Simulation summary

GaCu2NiSc4 (R-3m) was studied in PBEsol, where its average volume per atom equals 16.6 Å³/atom. Within HSE06, the (100) surface of SrTiNiAs2 (I-4m2) (3.9 Å film) is found to have a computed band gap of 1.33 eV. HgLiKF6 (P312) was studied in HSE06 (remark: doubtful: the average over energy may be far from the value at the Fermi level itself, and can even change the other way), where its density of states within about 0.4 eV of the Fermi energy equals 0.567 states/eV per atom. Within r²SCAN+D3(BJ), Rh3GeBi2 (Cmc21) is found to have a density of states within about 0.4 eV of the Fermi energy of 0.495 states/eV per atom. Within PBEsol+SOC, antifluorite CoLi6O4 is found to have a maximum atom-resolved spin moment of 2.416 μ_B and a largest single-atom μ_orb (magnitude) of 0.189 μ_B. Within HISS, a (100)-oriented Al4Ca surface (I4/mmm) (8.6-Å-thick slab) is found to have a computed band gap of 0.00 eV. Within HISS, Se substituting for O (site 2 of 2) in a sheet of Co2TeO3Cl2 (1 in 12) (remark: doubtful) is found to have an ionization energy of 8.53 eV. Within PBEsol, the (100) surface of YAu3Ga2 (C2/m) (15.2 Å film) (remark: doubtful) is found to have a density of states within about 0.2 eV of the Fermi energy of 0.393 states/eV per atom. Within PET-OMat-S (machine-learned potential), a (10-10)-oriented Mn3Ti2Si surface (P6_3/mmc) (8.2-Å-thick slab) is found to have a surface energy of 2.55 J m⁻². a (11-20)-oriented ZnHf2N surface (R-3m) (8.0-Å-thick slab) was studied in LDA, where its work function equals 3.05 eV. Within PBEsol, SnTiPb2O6 (Pmm2) is found to have an average volume per atom of 13.1 Å³/atom. Within r2SCAN, Fe_Al in AlPd (P2_13) (1 out of 16) is found to have an a-axis lattice constant of 4.865 angstrom, a mean dopant–neighbour distance over the 7 closest atoms of 2.628 angstrom and a lattice volume change on a per-atom basis of 0.011 %.